{"formula": "Pd3Au3Cu2", "sg": "Immm", "xc": "r²SCAN+SOC", "remark": "doubtful: it includes the strain energy of another functional's geometry", "E_f [eV per atom]": -0.1}
{"formula": "trigonal Ga3In4BSb8", "sg": "P3m1", "xc": "MS-B86bl", "E_f [eV per atom]": 0.0}
{"formula": "(100) orthorhombic AlBiO3 surface", "sg": "Pnma", "case": "10.8 Å thin film", "xc": "PBEsol", "E_surf [J/m2]": 1.1}
{"formula": "SrLaAgSe3", "sg": "P21/m", "case": "(100) surface, 15.3 Å film", "xc": "LDA", "EA [eV]": 4.2}